Zr3S3Se2Te [Cm] by r2SCAN+D3(BJ) => d<sub>min</sub>(Se–first shell) 2.662 Å, maximum first-shell bond length around selenium 2.718 Å
VSrB<sub>4</sub> [P6/mmm] by SOGGA => E<sub>form</sub> -0.38 eV per atom
PdMnFe<sub>2</sub> [Fm-3m] by PBEsol+SOC => net spin moment 2.03 μB/atom
ZnCu<sub>2</sub>CrN [P4/mmm], (001) plane strained biaxially by -3% by DFT-PBEsol => D(E) averaged from about 0.2 eV below to about 0.2 eV above E<sub>F</sub> 0.506 states/eV per atom, spin polarization ratio near the Fermi energy 35.54 %, maximum site-projected spin moment 1.285 μ_B, magnetocrystalline anisotropy energy (positive for an easy axis) -0.019 meV/atom, K<sub>MCA</sub> (> 0 for an easy axis) -0.283 MJ/m³, μ<sub>orb</sub> of the most magnetic element -0.009 μ_B
InAg<sub>6</sub>V [P4/mmm] by DFT-PBEsol (remark: not the ground state) => net spin moment 0.39 μB/atom
Ni<sub>4</sub>MoV [Pmmn] by mTASK => D(E) averaged from about 0.4 eV below to about 0.4 eV above E<sub>F</sub> 0.708 states/eV per atom
Pb<sub>2</sub>SnSTe<sub>2</sub> [C2/m] by DFT-HSE06 => computed smallest direct gap 0.432 eV
Sn<sub>2</sub>Cu<sub>3</sub>Co<sub>3</sub> [Pmmm], uniaxial strain ε = -2% along [010] by DFT-PBEsol => lattice parameter a 3.783 Å, b 3.705 Å, lattice parameter c 7.306 Å, mass density 9.807 g/cm3, mean nearest-neighbour distance 2.598 Å, d<sub>min</sub>(Sn–first shell) 2.603 Å
Pt<sub>3</sub>Ir [Pm-3m] by WC (remark: doubtful) => D(E) averaged from about 0.2 eV below to about 0.2 eV above E<sub>F</sub> 1.593 states/eV per atom, average v<sub>F</sub> 3.203 10⁵ m/s
NpCs<sub>2</sub>Br<sub>6</sub> [Fm-3m] by MACE-MPA-0 (machine-learned potential) (remark: not the ground state) => compression modulus 10 GPa
rhombohedral Al4C3 [R-3m], +2.4% shear strain between [1-100] and [11-20] by LC-ωPBE => computed energy band gap 7.08 eV [experimental value: unstrained Al4C3 (R-3m): band gap 3.0 eV (approximate value)]
Ni<sub>5</sub>Si [Cmmm] by DFT-r2SCAN => D(E) averaged from about 0.2 eV below to about 0.2 eV above E<sub>F</sub> 0.820 states/eV per atom, spin polarization ratio near the Fermi energy -51.51 %, maximum site-projected spin moment 0.404 μ_B
Cd2Zn2S3Se [P3m1] by DFT-PBEsol => Debye temperature (elastic) 253.6 K
Ga2Al5P4As3 [R3m], +1.5% biaxial strain in the (10-10) plane by DFT-PBEsol => hole eff. mass (directional harmonic avg.) 0.221 m₀, strain energy E<sub>s</sub> 4.594 meV/atom, average in-plane stress (tensile positive) 2.305 GPa
K<sub>3</sub>SeO<sub>4</sub>F [I4/mcm], +2.25% shear deformation between [100] and [001] by DFT-PBEsol => strain energy E<sub>s</sub> 0.615 meV/atom, tangential stress 0.519 GPa
In2Al4As5Bi [P3m1], -1.5% biaxial strain in the (0001) plane by SCAN (remark: doubtful: the gap is so narrow that the bands may be crossed or inverted) => computed smallest direct gap 0.052 eV